DFT results

An O atom (bonded to 1 Ga and 3 Zn; 2.71 Å from the defect) at interstitial H (charge -1; as H on metal; nearest metals Zn at 1.7 Å, Zn at 1.8 Å, Zn at 2.9 Å, Zn at 3.0 Å and Ga at 3.1 Å) in amorphous Ga-Zn oxide (Ga:Zn = 1:5) was studied in LAK on r2SCAN geometries (remark: such values missed their lab check; a learned potential made the glass; usually not the lowest form at this charge), where its quadrupole coupling C_Q of ¹⁷O equals 3.03 MHz.